Calculated properties

According to PBEsol, a (010) slab of thallium indium titanium fluoride TlInTiF6 in Cm (12.1 Å slab) has an electron affinity (EA) of 4.0 eV.

At the MS-B86bl level, a sheet of SnZrS2Se2 in Pmn21 (2 ML) (remark: doubtful) shows an electron affinity (EA) of 5.9 eV.